Calculated properties

HSE06 ΔSCF on r2SCAN+rVV10 geometries gives a C atom (bonded to O and 2 C) of intact adsorbed acetone on dried amorphous SiO2, with strained, exposed Si and 1.4 free OH per nm² (coverage 0.69 per nm²) (remark: not checked against measurements; one small patch, and a learned potential made the glass; the surface is metastable, as it has a lower form; at best metastable, as a reacted form is lower; less sure, as electrons probably drifted into a level that the hole pulls down) a core-level C 1s binding-energy shift (relative to C bonded to O and 2 C in gaseous acetone) of 1.53 eV.